Computed values

formula  system  theory  remark  result
outward hopping of atomic N at the Ru(10-10) facet  10.1 N/nm² adlayer (7 per cell), initial state: weakest-bound atom at its most stable site up to 2.15 Å deep, final state: at its most stable surface site, others adsorbed throughout  rev-vdW-DF2  not checked against measurements; metastable, as a structure with another adatom moved lies lower; the saddle leads to a state with another adatom moved  overall ΔE‡ (no ZPE correction) 0.40 eV; shift in activation energy due to zero-point vibrations -0.03 eV; prefactor of the rate constant at 300 °C 9.6e+12 s⁻¹
(0001) surface of fluorinated α-Al2O3, 10.2 F atoms/nm²  ligand transfer F* + HCl → Cl* + HF, which hands Cl to a top Al atom (originally bonded to 2 O and 2 F), 1.37 nm² surface cell  r²SCAN+rVV10  this method missed its lab check on barriers; a more strongly bound state lies off this path; no saddle was found; the starting site has a lower form  max_(i<j) (E_j − E_i) along the reaction path, including desorption 0.65 eV
mono-Br-terminated Si(100)-(2×1) (one Br bonded to each dimer atom)  etch step (*Si)2SiBr2 + Br(g) → (*Si)SiBr3 + *Si• (Br• breaking the Si-Si back bond; once the site has reacted with 1 Br2), 1.18 nm² surface cell  r²SCAN+rVV10  this method missed its lab check on barriers; includes the strain of a crowded layer; its electronic state is in doubt; one ligand starts as a bridge to another atom; semilocal DFT tends to lower or remove radicals' barriers  E_a,overall (largest rise from any state to a later one) 0.61 eV
Ge(100)-(2×1), with one H on each dimer atom  etch step (*Ge)2(*GeH)GeH + F2(g) → (*Ge)2(*GeH)GeF + HF(g) (F2 replacing H), 1.28 nm² cell  rev-vdW-DF2//r²SCAN+rVV10  r2SCAN+rVV10 missed its lab check on barriers; a lower path may exist; for an etchant aimed at that atom, though a free one may go elsewhere; no saddle was found; the molecule's second half may instead land elsewhere or escape  ΔE_overall (maximum of later-state minus earlier-state energy, incl. desorption) 0.17 eV